## ScMgPd2 (space group Fm-3m)
r2SCAN results
bulk modulus: 112 GPa

## Sc7W3O20 (space group Cmmm)
r2SCAN+U results
bulk modulus: 193 GPa

## In3AlP4 (space group P-43m)
r2SCAN+rVV10 results
bulk modulus: 76 GPa

## BaCuSi (space group P6_3/mmc)
r2SCAN+rVV10 results
bulk modulus: 56 GPa

## NiGeTe (space group P2_13)
r2SCAN results
bulk modulus: 98 GPa

## BaLaInSiO6 (space group F-43m)
r2SCAN results
bulk modulus: 176 GPa

## AlSb3 (space group P6_3mc)
r2SCAN+rVV10 results
bulk modulus: 16 GPa

## MnHf3Se7 (space group P-3)
r2SCAN+rVV10 results
bulk modulus: 44 GPa

## FeAl10Mo9O30 (space group P1)
r2SCAN+U results
bulk modulus: 132 GPa

## LaIr2Si2 (space group P4/nmm)
r2SCAN results
bulk modulus: 176 GPa

## BaLaScIrSiO3 (space group P4/nmm)
r2SCAN results
bulk modulus: 130 GPa

## Ba3Ge2Si2Te (space group I-42m)
r2SCAN+rVV10 results
bulk modulus: 33 GPa

## LiMg2Al2PTe4 (space group C222_1)
r2SCAN results
bulk modulus: 41 GPa

## CsLi2Bi (space group R-3m)
r2SCAN+rVV10 results
bulk modulus: 9 GPa

## TiV2ZnC2 (space group P-6m2)
r2SCAN results
bulk modulus: 181 GPa

## BaZn2O3 (space group Cmc2_1)
r2SCAN+rVV10 results
bulk modulus: 103 GPa